Calculated properties

SrMgGa2Al2 (P-3m1) | r2SCAN meta-GGA | mean Bader atomic volume of strontium 20.4 Å^3 | mean Bader atomic volume of magnesium 6.7 Å^3 | mean Bader atomic volume of gallium 32.0 Å^3 | mean Bader atomic volume of aluminum 19.2 Å^3
tetragonal iron cobalt nickel nitride Fe2CoNiN (P4/mmm, No. 123) | r2SCAN meta-GGA | mean Bader atomic volume of iron 10.5 Å^3 | mean Bader atomic volume of cobalt 13.1 Å^3 | mean Bader atomic volume of nickel 10.9 Å^3 | mean Bader atomic volume of nitrogen 7.9 Å^3
Cd2P2Se6 (C2/m) | r²SCAN+rVV10 | mean Bader atomic volume of cadmium 17.9 Å^3 | mean Bader atomic volume of phosphorus 14.7 Å^3 | mean Bader atomic volume of selenium 31.1 Å^3
PtC10N2H8Cl4 (P-1) | r²SCAN+rVV10 | mean Bader atomic volume of nitrogen 11.4 Å^3 | mean Bader atomic volume of hydrogen 5.8 Å^3 | mean Bader atomic volume of platinum 21.2 Å^3 | mean Bader atomic volume of carbon 9.9 Å^3 | mean Bader atomic volume of chlorine 29.6 Å^3
orthorhombic francium gadolinium zinc selenide FrGdZnSe3 (Cmcm, No. 63) | r²SCAN+rVV10 | mean Bader atomic volume of francium 42.0 Å^3 | mean Bader atomic volume of gadolinium 17.2 Å^3 | mean Bader atomic volume of zinc 14.4 Å^3 | mean Bader atomic volume of selenium 37.1 Å^3
monoclinic potassium thallium indium iodide KTlIn2I4 (P2/m, No. 10) | r²SCAN+rVV10 | mean Bader atomic volume of potassium 22.6 Å^3 | mean Bader atomic volume of thallium 34.0 Å^3 | mean Bader atomic volume of indium 32.6 Å^3 | mean Bader atomic volume of iodine 53.3 Å^3
orthorhombic Ba-Ag-Zn-Al compound Ba2AgZn2Al (Ibam, No. 72) | r2SCAN meta-GGA | mean Bader atomic volume of barium 34.6 Å^3 | mean Bader atomic volume of silver 23.8 Å^3 | mean Bader atomic volume of zinc 30.7 Å^3 | mean Bader atomic volume of aluminum 18.6 Å^3
RbEuPO4 (Pnma) | r2SCAN meta-GGA | mean Bader atomic volume of rubidium 21.4 Å^3 | mean Bader atomic volume of europium 18.7 Å^3 | mean Bader atomic volume of phosphorus 2.8 Å^3 | mean Bader atomic volume of oxygen 15.0 Å^3